DFT results

rev-vdW-DF2 gives the band of the symmetric Si-O stretch of OH bonded to Si (mixed with the motion of the slab's own bonds; one mode per cell) at the reacting site after the step O-H* + SiMe3Cl → O-SiMe3* + HCl on a-SiO2 surface at a coverage of 4.1 OH/nm² (A_cell = 1.5 nm²) (remark: not checked against measurements; one small patch, and a learned potential made the glass; the product may have lower forms) an infrared intensity (per cell, field normal to the surface) of 90 km/mol. DFT (PBEsol) gives the band of the antisymmetric deformation of CH3 bonded to Si (6 modes per cell) at the reacting site after the step O-H* + SiMe3(NMe2) → O-SiMe3* + HNMe2 on Si(100)-(2×1), with one OH and one H on each dimer, and every OH on the same side of the row (1.2 nm² cell) (remark: not checked against measurements; the product may have lower forms; rough, from few k-points) an infrared intensity (per cell, summed over both in-plane directions) of 21 km/mol.